First-principles data

crystal & space group & case & functional & remark & result \\
\hline
C24H20O4 & P21/c & - & r2SCAN+D3(BJ) & - & lowest optical phonon at the zone centre (negative if imaginary) 37.32 cm⁻¹ \\
BiNi3 & I4/mmm & - & DFT-r2SCAN & - & lowest optical phonon at the zone centre (negative if imaginary) 111.6 cm⁻¹ \\
Cu2Pb3Se3Te2 & R-3m & - & PET-OMat-S (machine-learned potential) & - & lowest optical phonon at the zone centre (negative if imaginary) -73.55 cm⁻¹ \\
InN & - & +0.75% biaxial strain parallel to (0001) & PET-OMat-S (machine-learned potential) & - & lowest optical phonon at the zone centre (negative if imaginary) 88.64 cm⁻¹ \\
MgO3Sn & R32 & - & DFT-PBEsol & - & lowest optical phonon at the zone centre (negative if imaginary) 193.9 cm⁻¹; mean electronic relative permittivity 3.982; long-wavelength refractive index (mean over directions) 1.996; birefringence (extraordinary less ordinary index) 0.014 \\
DyCsSe2 & R-3m & - & MACE-MPA-0 (machine-learned potential) & - & lowest optical phonon at the zone centre (negative if imaginary) 50.55 cm⁻¹ \\
AgK2S6Yb3 & C2/m & - & SevenNet-l3i5 (machine-learned potential) & doubtful: it relaxed to a cell whose proportions differ from the given one's by over 8% & lowest optical phonon at the zone centre (negative if imaginary) -41.62 cm⁻¹ \\
AgCu4Ta & F-43m & - & DFT-PBEsol & - & lowest optical phonon at the zone centre (negative if imaginary) 103.3 cm⁻¹ \\
beta-tetrathiafulvalene (C6H4S4) & - & at 4 gigapascals & r2SCAN+D3(BJ) & - & lowest optical phonon at the zone centre (negative if imaginary) 37.98 cm⁻¹ \\
AsIn2Mg4N8P & Pm & - & PET-OMat-S (machine-learned potential) & - & lowest optical phonon at the zone centre (negative if imaginary) 100.9 cm⁻¹ \\
In2Zn & Fm-3m & - & DFT-PBEsol & - & lowest optical phonon at the zone centre (negative if imaginary) 102.9 cm⁻¹ \\
CuF6Rb & R-3m & - & optB88-vdW & - & lowest optical phonon at the zone centre (negative if imaginary) -79.59 cm⁻¹ \\
Ba2Ga3Pd & Fmmm & - & PET-OMat-S (machine-learned potential) & - & lowest optical phonon at the zone centre (negative if imaginary) 46.65 cm⁻¹ \\
PbSnTe4Zn2 & Pmmm & - & PET-OMat-S (machine-learned potential) & - & lowest optical phonon at the zone centre (negative if imaginary) -75.19 cm⁻¹ \\
C4H7BrINS2 & Cc & - & r2SCAN+D3(BJ) & - & lowest optical phonon at the zone centre (negative if imaginary) 31.57 cm⁻¹ \\
FeNi2 & P-3m1 & - & MACE-MPA-0 (machine-learned potential) & - & lowest optical phonon at the zone centre (negative if imaginary) 112.0 cm⁻¹ \\
Li2RhGa & F-43m & -1.2% biaxial strain in the (001) plane & DFT-PBEsol & - & lowest optical phonon at the zone centre (negative if imaginary) 182.0 cm⁻¹ \\
α-Mg2O7V2 & - & under uniaxial strain of -1% in the [010] direction & DFT-PBEsol & - & lowest optical phonon at the zone centre (negative if imaginary) 110.9 cm⁻¹ \\
B4GaP5 & R3m & - & PET-OMat-S (machine-learned potential) & - & lowest optical phonon at the zone centre (negative if imaginary) 91.54 cm⁻¹ \\
Mn3O8Se & P2 & - & SevenNet-l3i5 (machine-learned potential) & not the ground state & lowest optical phonon at the zone centre (negative if imaginary) 115.7 cm⁻¹ \\
InMg2Pt2Zn & P-4m2 & - & DFT-PBEsol & - & lowest optical phonon at the zone centre (negative if imaginary) 71.31 cm⁻¹ \\
GeTiW & P4/nmm & - & PET-OMat-S (machine-learned potential) & - & lowest optical phonon at the zone centre (negative if imaginary) 91.90 cm⁻¹ \\
GeMg2O4Pb & Cm & - & MACE-MPA-0 (machine-learned potential) & doubtful: it relaxed to a cell whose proportions differ from the given one's by over 8% & lowest optical phonon at the zone centre (negative if imaginary) -148.5 cm⁻¹ \\
C30H20OTe & P-1 & - & r2SCAN+D3(BJ) & - & lowest optical phonon at the zone centre (negative if imaginary) 32.26 cm⁻¹ \\
Ag2Co2Ru3 & C2/m & - & MACE-MPA-0 (machine-learned potential) & - & lowest optical phonon at the zone centre (negative if imaginary) 84.55 cm⁻¹ \\
AlB4As5 & Imm2 & - & MACE-MPA-0 (machine-learned potential) & - & lowest optical phonon at the zone centre (negative if imaginary) 88.01 cm⁻¹ \\
AmClO & - & two-dimensional (2D) nanosheet & DFT-PBEsol & - & lowest optical phonon at the zone centre (negative if imaginary) 70.90 cm⁻¹ \\
AlCoCu & I4mm & - & MACE-MPA-0 (machine-learned potential) & - & lowest optical phonon at the zone centre (negative if imaginary) 178.0 cm⁻¹ \\
CuNiP2Sr2 & P-6m2 & - & HISS & - & lowest optical phonon at the zone centre (negative if imaginary) 95.73 cm⁻¹ \\
BaBi2 & Cmcm & - & MACE-MPA-0 (machine-learned potential) & - & lowest optical phonon at the zone centre (negative if imaginary) -62.28 cm⁻¹ \\
Cd2CuInS4 & Cm & - & MACE-MPA-0 (machine-learned potential) & - & lowest optical phonon at the zone centre (negative if imaginary) 40.47 cm⁻¹ \\
BrH3Pb & Cmc21 & - & HSE06+D3 & - & lowest optical phonon at the zone centre (negative if imaginary) 24.86 cm⁻¹ \\